Calculated properties

Formula; Space group; Case; Functional; Remark; Result
SiH2I2* → SiH2I* + I* on Co/Si-terminated CoSi2(110); -; -; rev-vdW-DF2; not checked against measurements; reaction energy with each species adsorbed separately -1.14 eV
clean Rh(100) surface after uptake of 7.0 N atoms/nm²; -; 1.15 nm² surface cell; r²SCAN+rVV10; "its electronic state is in doubt; r2SCAN+rVV10's magnetism here may be an artefact"; "mean Bader charge of added N bonded to 4 Rh -0.86 e; d_N-Rh (avg.), added N bound to 4 Rh 2.008 Å"
4H-SiC; P63mc; P on Si's site next to vanadium (V, which isn't a vacancy) on Si's site, 4H polytype, charge 0, spin 1, on the quasi-cubic site of Si and the quasi-cubic site of Si, about C1 symmetry, nucleus: Si with 4 C at 1.84 to 1.90 Å, 3.09 Å from the atom with the most spin; r²SCAN on HSE06 geometries; -; spin density integrated over the atom's Voronoi cell 0.011 electrons
C replacing Si at the NiSi2(111)/α-quartz SiO2(0001) coincidence interface (Si-terminated NiSi2, O-terminated SiO2); -; lowest-energy site, one solute atom per 0.88 nm², 7:4 surface unit cell match, twist angle 19.1°, SiO2 strain 2.4% and 2.4%; r2SCAN meta-GGA; "an idealized interface, with no sites tried inside the SiO2; the partner has distorted"; "shortest C-Si distance from the solute 1.99 Å; shortest C-Ni distance from the solute 2.27 Å; Bader charge of the C solute -2.28 e; V_Voronoi of the C solute 12.1 Å3"
I-substituted H:Si(100)-(2×1) (5.1 I/nm² replacing H, originally one H per dimer atom); -; recoil ejection of I from the surface, T = 0 K, cell area A = 1.18 nm², E_recoil = 4.136 eV, outward and ⊥ surface, outermost I bound to 1 surface Si, single trajectory; r²SCAN molecular dynamics; -; "I kinetic energy perpendicular to the surface at 22.79 fs 3.38 eV; I kinetic energy perpendicular to the surface at 44.79 fs 2.47 eV; I kinetic energy perpendicular to the surface at 73.39 fs 1.52 eV; I kinetic energy perpendicular to the surface at 112.99 fs 0.75 eV; I kinetic energy perpendicular to the surface at 165.79 fs 0.50 eV"
Si22C22O33H66 model of organosilicate glass (SiCOH) with a methyl-to-silicon ratio of 1; -; reaction Si-O + CH3OH → Si-OCH3 + H-O of one molecule with one Si-O bond, one site picked for a low-lying TS, d(Si–O) = 1.63 Å, ∠Si–O–Si = 132°, attacked Si bound to 3 O + 1 C, leaving O to 2 Si; r²SCAN+rVV10; "not checked against measurements; the glass is a bond-switching model"; energy of the molecular precursor state relative to the gas-phase molecule plus the empty glass -0.56 eV
amorphous In-Ga-Zn oxide (In:Ga:Zn = 3:1:1); -; 14 Zn atoms, defect-free, quenched sample 6; r²SCAN with semicore states; "such values missed their lab check; a learned potential made the glass"; "site-averaged absolute value of C_Q for ⁶⁷Zn (all Zn sites) 21.6 MHz; site-averaged magnitude of the ⁶⁷Zn NMR quadrupolar coupling C_Q (11 sites with 4 O in the first coordination shell) 19.0 MHz"
amorphous multicomponent oxide with In, Ga and Zn cations in a mole ratio of 2:1:2; -; "O atom (bonded to 1 In, 1 Ga and 2 Zn; 3.26 Å from the defect) at an O vacancy holding one H (charge +1; as H on metal; the missing O was bonded to 1 Ga and 3 Zn; nearest metals Zn at 2.0 Å, Zn at 2.2 Å, Ga at 2.3 Å, Zn at 2.7 Å and Zn at 3.3 Å)"; r2SCAN meta-GGA; "such values missed their lab check; a learned potential made the glass"; "¹⁷O quadrupolar coupling constant C_Q -2.69 MHz; EFG asymmetry parameter η 0.81"
amorphous multicomponent oxide with In, Ga and Zn cations in a mole ratio of 4:1:1; -; "O atom (bonded to 4 In; 3.83 Å from the defect) at interstitial H (charge -1; as H on metal; nearest metals In at 1.8 Å, Zn at 2.0 Å, In at 2.6 Å, Ga at 3.0 Å and Ga at 3.2 Å)"; LAK on r²SCAN geometries; "such values missed their lab check; a learned potential made the glass; usually not the lowest form at this charge"; ¹⁷O quadrupolar coupling constant C_Q -1.81 MHz
single La impurity in porous organosilicate glass (SiCOH) with methyl groups numbering two-thirds of the Si atoms; -; EF halfway between the valence and conduction band edges; PBEsol on r²SCAN geometries; "not checked against measurements; the glass is a bond-switching model; a higher charge may be more stable"; stable charge state q 1 e
RuSi; Pm-3m; randomly placed F atoms on Ru sites, 6.1 per 100 lattice sites, or 12% of the Ru sites; GGA-PBEsol; many defects may have changed form on relaxing; "density ρ 7.94 g/cm3; (V − V_perfect)/V_perfect at equal number of lattice sites (uncertainty ≥ 0.5 pp) 0.7 %"
CH3O* on Al/Cu-terminated η2-CuAl(001) (b < c < a); -; surface cell area 1.23 nm²; rev-vdW-DF2; "the surface itself rearranges; may be far too high, as forms that rebuild the surface were set aside"; "Φ at 8.9 adsorbates per nm² 2.79 eV; Δq_Bader per adsorbate (mean, negative for electron gain) at 8.9 nm⁻² -0.88 e; Φ at 9.7 adsorbates per nm² 3.06 eV; Δq_Bader per adsorbate (mean, negative for electron gain) at 9.7 nm⁻² -0.88 e"
missing In atom near the interface of Al2O3 on In0.5Ga0.5As(001) terminated by cations; -; 0.3 Å in from the Al2O3-covered, cation-terminated bottom (001) surface of In0.5Ga0.5As, interface 2, site coordinated to 2 As and 3 O; r2SCAN meta-GGA; "one site in one model; shallow levels aren't counted; the defect moves or rebonds away from this site; includes a wider rearrangement of the stack"; "energetically favoured charge state with EF at the top of the In0.5Ga0.5As valence band 1 e; stable defect charge state at EF = EC of In0.5Ga0.5As -1 e"
product complex of the gas-phase reaction Hf(CH3)2Cp2 + HOSiH2OSiH2OH → Hf(OSiH2OSiH2OH)(CH3)2Cp + CpH; -; "singlet; path: direct proton transfer from the second OH; second reactant: a molecular model of a pair of neighbouring silanols; surface modeled: silica"; ωB97X-D3(BJ); -; "Hf–O separation for the bond created by the reaction 2.01 Å; MBO of the Hf–O bond that forms in the reaction 0.86; H–C separation for the bond created by the reaction 1.11 Å; MBO of the H–C bond that forms in the reaction 0.92; H–O separation for the bond created by the reaction 0.98 Å; MBO of the H–O bond that forms in the reaction 0.84"
amorphous In-Zn oxide (In:Zn = 5:1); -; "O atom (bonded to 3 In and 1 Zn; 3.72 Å from the defect) at an O vacancy holding one H (charge +1; as H on metal; the missing O was bonded to 2 In and 1 Zn; nearest metals Zn at 1.9 Å, In at 2.2 Å, In at 2.5 Å, Zn at 3.2 Å and In at 3.2 Å)"; r2SCAN meta-GGA; "not checked against measurements; a learned potential made the glass; without the cell's charged background, about 0.2 eV higher per unit of positive charge; with the core hole its sign may differ"; "O 1s XPS binding energy shift (initial-state approximation) referenced to the mean of all O sites in the defect-free film -0.11 eV; initial-state contribution to the O 1s binding energy shift, referenced to the same atom with no defect present 0.05 eV"
metathesis reaction IrCl(CO)3 + SiH2I2 → IrI(CO)3 + SiH2ClI in the gas phase; -; -; ωB97M-V//ωB97X-D3(BJ); not checked against measurements; ΔH‡(298 K) relative to separated reactants on the singlet surface 52.0 kJ/mol
cubic tantalum nitride; Fm-3m; freestanding [111]-oriented nanowire, 0.42 nm in diameter,, 10 atoms per unit cell, composition Ta5N5, T = 300 K, transport along the wire axis; PBEsol on rescaled r²SCAN geometries; not checked against measurements; "ballistic Landauer conductance at μ − EF = -0.2 eV 0.345 G₀; ballistic Landauer conductance at μ − EF = -0.1 eV 0.0087 G₀; ballistic Landauer conductance at μ − EF = +0.1 eV 0.0065 G₀; ballistic Landauer conductance at μ − EF = +0.2 eV 0.237 G₀"
elementary step TaCl5(ads) + Al(ads) → TaCl4(ads) + AlCl(ads) on Al-terminated Al3Ta(110) at a precoverage of 17.2 Al nm⁻²; -; surface cell area 1.4 nm²; rev-vdW-DF2; -; "breaking Ta-Cl bond distance at the TS 3.29 Å; length of the forming Cl-Al bond in the transition state 2.92 Å; absolute value of the transition-state imaginary frequency, frozen slab 40 cm^-1; net atomic Bader charges summed over the adsorbate in the transition state -1.08 e; ΔE_ZPE‡ for the forward reaction -0.02 eV"
amorphous multicomponent oxide with In, Ga and Zn cations in a mole ratio of 1:1:2; -; metal atom (of those within 4 Å) whose 1s level changes most at an O vacancy (charge +2); HSE06 ΔSCF on r²SCAN geometries; "not checked against measurements; a learned potential made the glass; without the cell's charged background, about 0.2 eV higher per unit of positive charge; most sites include a lasting rearrangement of the glass"; "In 3d BE shift vs. the defect-free film's In mean (average of 7 In sites) 0.29 eV; lowest In 3d chemical shift from the mean indium binding energy in the defect-free film (7 sites where the atom is indium) -0.45 eV; In 3d core-level binding energy shift relative to the In average in the defect-free film (maximum over 7 sites where the atom is In) 0.94 eV"
monoclinic ZrO2; P21/c; Pb on Zr's site, charge +1, spin 1/2, about C1 symmetry, nucleus: O with 3 Zr at 2.12 to 2.17 Å and 1 O at 2.31 Å, 2.31 Å from the atom with the most spin; r²SCAN on HSE06 geometries; in a test radical the isotropic part was over 25% off the all-electron value; "¹⁷O A_iso -69.6 MHz; A_dip(¹⁷O) (A∥ = A_iso + 2A_dip) -60.7 MHz"
an NbOI2-type monolayer of TaOFCl (F above, Cl below); -; relaxed from a polar start; r²SCAN+rVV10; "not checked against measurements; it has no polar well"; "VBM at S relative to the vacuum level above -6.321 eV; CBM at Y vs. vacuum (top surface) -5.466 eV"
wurtzite Zn0.67Mg0.33O(0001) film sandwiched between V-terminated VN(111) electrodes under short-circuit conditions; -; N = 8 cation planes, ordered alloy, minority cation in zigzag chains, rock-salt VN strained to the film, single domain, planes counted from the interface the polarization is directed away from; r²SCAN+rVV10; "not checked against measurements; an electrode reconstructed; an interface reacted"; "mean cation Bader charge q_Bader in cation plane 1 1.02 e; mean cation Bader charge q_Bader in cation plane 2 1.36 e; mean cation Bader charge q_Bader in cation plane 3 1.40 e; mean cation Bader charge q_Bader in cation plane 4 1.40 e; mean cation Bader charge q_Bader in cation plane 5 1.40 e; mean cation Bader charge q_Bader in cation plane 6 1.40 e"
threefold-coordinated Ge with two Si and one Ge neighbours and an unpaired dangling bond, near SiO2 on relaxed Si0.25Ge0.75(001); -; 0.9 Å into the Si0.25Ge0.75 from interface 1, total charge -1, reaction: Ge-H + H in a bond of the channel → bare Ge + H2; r²SCAN + transition-state theory with a kT/h prefactor; "one path at one site in one model; the bonds that change differ from those named; the same calculation in HSE06 missed its lab check"; "common logarithm of the forward rate coefficient in s⁻¹, with zero-point correction, at 125 °C 8.6; common logarithm of the forward rate coefficient in s⁻¹, with zero-point correction, at 400 °C 10.6; log10 of the ZPE-corrected reverse rate constant in s⁻¹ at 125 °C 2.5; log10 of the ZPE-corrected reverse rate constant in s⁻¹ at 400 °C 7.0"
O diffusion in bulk bcc Ta; -; -; GGA-PBEsol; the same calculation in r2SCAN missed its lab check; "energy of O in the substitutional position above its ground-state configuration there 2.11 eV; relative energy of interstitial O, referenced to the most stable O state there 0.00 eV"
amorphous multicomponent oxide with In, Ga and Zn cations in a mole ratio of 1:2:1; -; "O atom (bonded to 2 Ga and 1 Zn; 2.90 Å from the defect) at an O vacancy holding one H (charge -1; as H on metal; the missing O was bonded to 1 In, 1 Ga and 1 Zn; nearest metals Zn at 1.7 Å, Ga at 1.9 Å, In at 2.6 Å, Ga at 3.0 Å and Ga at 3.4 Å)"; r2SCAN meta-GGA; "such values missed their lab check; a learned potential made the glass; it may ionize in a larger cell; metals trap two of the electrons, and in HSE06 such forms are almost never as stable as charge +1"; "¹⁷O quadrupolar coupling constant C_Q 5.33 MHz; EFG asymmetry parameter η 0.04"
tetragonal niobium arsenide; I4_1md; freestanding 1.13-nm-thick (112)-oriented thin film, 10 atomic layers thick, inequivalent surfaces, Nb-terminated top covered by an ordered fluorine overlayer at 3.2 atoms nm⁻²; RPBE on rescaled r²SCAN geometries; this method missed its lab check on elements' work functions; WF (avg. of top and bottom faces) 4.27 eV
amorphous In-Ga-Zn oxide (In:Ga:Zn = 1:1:4); -; O atom (bonded to 1 In and 3 Zn at 1.91 to 2.25 Å), defect-free, quenched sample 5; r²SCAN with semicore states; "such values missed their lab check; a learned potential made the glass"; ¹⁷O quadrupolar coupling constant C_Q 3.72 MHz
monoclinic hafnium oxide; P2_1/c; complex formed by hafnium-site lutetium and hafnium-site titanium, charge +1, spin 1, about C1 symmetry, nucleus: O with 2 Hf at 2.00 to 2.13 Å and 1 Lu at 2.14 Å, 5.24 Å from the atom with the most spin; r²SCAN on HSE06 geometries; in a test radical the isotropic part was over 25% off the all-electron value; "¹⁷O A_iso -6.95 MHz; A_dip(¹⁷O) (A∥ = A_iso + 2A_dip) -5.56 MHz"
near-interface regular Si–O bond, a-Al2O3 on a-SiO2; -; 0.4 Å into the amorphous Al2O3 from interface 1, total charge 0, reaction: Si-O + H2O → Si-OH + H-O; r2SCAN meta-GGA; "one path at one site in one model; only H's modes are counted, with one too many at the saddle; not checked against measurements"; "ZPE correction to Ea,fwd with ordinary hydrogen (protium) -0.012 eV; change in forward barrier height due to zero-point energy, deuterated -0.008 eV; change in reverse barrier height due to zero-point energy, H case 0.001 eV; ZPE(transition state) − ZPE(final state) for deuterium 0.000 eV; ZPE correction to the reaction energy (H) -0.012 eV; ZPE correction to the reaction energy (D) -0.009 eV"
HZO; Pc; complex formed by zirconium-site aluminum and hydrogen in an interstitial position, total magnetic moment 1 μB for q = -1 and 0 μB for q = -2, metastable configuration at q = -2; HISS; "one charge is never the lowest (negative U); the host also self-traps holes; such values missed their lab check"; 0 K emission peak width (FWHM) for capture of a VBM hole by the -2 charge state 0.51 eV
amorphous In-Ga-Zn oxide (In:Ga:Zn = 1:4:1); -; "Ga atom (bonded to 5 O; 3.09 Å from the defect) at interstitial H (charge -1; as H on metal; nearest metals In at 1.8 Å, In at 3.0 Å, Ga at 3.1 Å, Ga at 3.2 Å and Ga at 3.2 Å)"; LAK on r²SCAN geometries; "such values missed their lab check; a learned potential made the glass; usually not the lowest form at this charge; includes a lasting rearrangement of the glass"; ⁷¹Ga NMR quadrupolar coupling parameter C_Q -19.6 MHz
gaseous IrF(NH2); -; name: amidofluoroiridium; G0W0@ωB97X-D3(BJ)//ωB97X-D3(BJ); "not checked against measurements; a ground state's spin is unsure"; "IE of occupied level 7, numbered from the top with degenerate levels merged 14.3 eV; IE of occupied level 8, numbered from the top with degenerate levels merged 15.0 eV; IE of occupied level 9, numbered from the top with degenerate levels merged 17.2 eV; IE of occupied level 10, numbered from the top with degenerate levels merged 18.1 eV; IE of occupied level 11, numbered from the top with degenerate levels merged 27.8 eV; IE of occupied level 12, numbered from the top with degenerate levels merged 35.4 eV"